Simulation summary

Calculations on the (010) facet of monoclinic AlAsCa2Ge [No. 11] (slab thickness = 12.7 Å) with HSEsol yield an ionization potential (IP) of 3.93 eV.
Calculations on the (110) surface of RbAlO2 [I-42d] (11.9 Å film) with GGA-PBEsol yield an ionization potential (IP) of 4.74 eV.
With HSE, we obtain for the (010) facet of monoclinic CrGe2LiO6 [No. 15] (slab thickness = 8.5 Å) an ionization potential (IP) of 6.81 eV.
Calculations on the (010) facet of orthorhombic SSe2Sr3 [No. 71] (slab thickness = 9.2 Å) with BLYP yield an ionization potential (IP) of 4.22 eV.
Calculations on the (010) surface of GeS2 [Fdd2] (20.7 Å film) with GGA-PBEsol yield an ionization potential (IP) of 6.17 eV.
Calculations on the (010) facet of triclinic CsSSe2V [No. 2] (slab thickness = 13.1 Å) with r²SCAN yield an ionization potential (IP) of 3.39 eV.
With HISS, we obtain for the (100) facet of monoclinic FH4Na5 [No. 12] (slab thickness = 9.7 Å) an ionization potential (IP) of 4.78 eV.
Calculations on the (010) facet of monoclinic Al3As2In2P3 [No. 8] (slab thickness = 6.1 Å) with SOGGA yield an ionization potential (IP) of 5.35 eV.
Calculations on the (100) surface of BaCuPS4 [I-4] (16.9 Å film) with HISS yield an ionization potential (IP) of 6.08 eV.
With vdW-DF-C09, we obtain for a two-dimensional crystal of trigonal F6InScSn [No. 143] (N = 2 layers) (remark: doubtful) an ionization potential (IP) of 7.60 eV.
Calculations on the (101) facet of tetragonal palladium monoselenide [No. 131] (slab thickness = 6.3 Å) with HSE yield an ionization potential (IP) of 5.63 eV.
Calculations on the (11-20) surface of KPtO6I [P312] (5.2 Å film) with GGA-PBEsol yield an ionization potential (IP) of 5.93 eV.
Calculations on the (100) facet of monoclinic Cu2Ge3O8 [No. 12] (slab thickness = 14.4 Å) with HSE (remark: not the ground state) yield an ionization potential (IP) of 7.34 eV.
Calculations on the (010) facet of monoclinic AlAs5Ga4 [No. 8] (slab thickness = 4.0 Å) with GGA-PBEsol yield an ionization potential (IP) of 5.34 eV.
With LDA, we obtain for the (100) facet of tetragonal K2NaO4Sb [No. 82] (slab thickness = 12.2 Å) an ionization potential (IP) of 6.00 eV.
With HSE, we obtain for the (0001) facet of hexagonal cadmium monoxide [No. 194] (slab thickness = 4.7 Å) an ionization potential (IP) of 5.98 eV.
Calculations on the (001) facet of cubic F6MoNa [No. 225] (slab thickness = 8.3 Å) with r²SCAN yield an ionization potential (IP) of 6.13 eV.
With r²SCAN, we obtain for a (311) slab of dilithium oxide (~14 Å thick, outermost Li replaced by Na) an ionization potential (IP) of 2.88 eV.
Calculations on the (100) facet of tetragonal AgLaO [No. 129] (slab thickness = 8.0 Å) with HISS+SOC yield an ionization potential (IP) of 2.49 eV.
With SCAN, we obtain for the (110) surface of AcOH [F-43m] (4.1 Å film) an ionization potential (IP) of 4.42 eV.
With r2SCAN-L, we obtain for a sheet of In2S3 [Cmc21] (2 layers) an ionization potential (IP) of 6.72 eV.
Calculations on the (100) facet of monoclinic Fe5O8 [No. 12] (slab thickness = 9.5 Å) with HSE (remark: doubtful: this k-mesh is coarse for a metal) yield an ionization potential (IP) of 5.21 eV.
With TASK, we obtain for the (11-20) facet of rhombohedral cadmium monosulfide [No. 160] (slab thickness = 8.2 Å) an ionization potential (IP) of 6.36 eV. Experimentally, CdS (P63mc) has an ionisation energy of 7.21 eV.
With rSCAN, we obtain for the (100) facet of tetragonal Mg5S4Se [No. 139] (slab thickness = 3.7 Å) an ionization potential (IP) of 5.37 eV.